Simulation summary

| crystal | symmetry | system | method | result |
|---|---|---|---|---|
| tetragonal SrCuSi<sub>3</sub> | #107 | As<sub>Si</sub> (5-fold site), 1 in 27 | r2SCAN meta-GGA | lattice constant a 4.284 Å; lattice constant c 9.828 Å; mean distance from the doped site to its 5 nearest neighbours 2.610 Å; change in volume per atom 0.695 % |
| 1T-TiS<sub>2</sub> | - | Sb<sub>S</sub>, 1 in 18 | r2SCAN+D3(BJ) | lattice constant a 3.407 Å; lattice constant c 5.700 Å; mean distance from the doped site to its 3 nearest neighbours 2.839 Å; change in volume per atom 0.298 % |